First-principles data

| Compound | Symmetry | Functional | Result | experiment |
|---|---|---|---|---|
| La2ThBe3Si3 | No. 193 | r2SCAN | crystal density 5.73 g/cm3; E_compound − E_competing phases 8 meV atom⁻¹; cohesion energy 4.98 eV atom⁻¹; N(EF) 0.51 per eV per atom | - |
| NbS | P-6m2 | PBEsol | electrical resistivity at 300 K 16 μΩ cm | - |
| CrB-type YSi | Cmcm | PBEsol, from the Fermi surface | ⟨ωp⟩ 3.74 eV | - |
| WO3 | P21/c | HSE06 | calculated band gap 3.1 eV | WO3 (phase not stated): band gap 2.7 eV (indirect, approximate) |
| SbF3 | No. 41 | r2SCAN | net magnetization 0.0 Bohr magnetons per atom | - |
| CaAl2P2 | P63/mmc | a learned potential, harmonic, on a structure that the potential relaxed and DFT didn't | wavenumber of the lowest-lying q = 0 optical phonon computed with an ML potential (negative for an unstable mode) 69 1/cm; highest Γ-point phonon frequency without LO-TO splitting (machine-learning potential) 464 1/cm; lowest vibrational wavenumber among modes that double the unit cell (machine-learned force field, negative when imaginary) 42 1/cm; largest imaginary phonon frequency from a machine-learning potential (given as negative, 0 if none) 0 1/cm; MLIP maximum phonon frequency 464 1/cm; MLIP-predicted mean phonon wavenumber 260 1/cm | - |
| MgAl2 | No. 139 | r2SCAN | net magnetization 0.0 Bohr magnetons per atom | - |
| B19 WIr | - | r2SCAN | heat of formation -0.3 eV atom⁻¹ | - |
| Li2PdTe | No. 225 | r2SCAN | heat of formation -0.7 eV atom⁻¹ | - |
| LaAgMo2O8 | No. 82 | B3LYP | calculated minimum direct energy gap 4.65 eV; crystal density 5.34 g/cm3 | - |
| K2ZnSiO4 | No. 82 | r2SCAN | calculated band gap 4.3 eV | - |
| Na2LiTeF | No. 123 | HSE06+D3 | calculated band gap 3.7 eV | - |
| CeY2O4Cl2 | I4/mmm | r2SCAN | heat of formation -3.5 eV atom⁻¹ | - |
| LiNiP | No. 129 | r2SCAN | crystal density 4.04 g/cm3; E_compound − E_competing phases 70 meV atom⁻¹; cohesion energy 3.86 eV atom⁻¹; N(EF) 0.65 per eV per atom | - |
| Ba3In2N4 | Pnna | DD-RSH-CAM with spin-orbit coupling | calculated band gap 2.3 eV | - |
| Ba3ReN4I | I4/mcm | r2SCAN | net magnetization 0.0 Bohr magnetons per atom | - |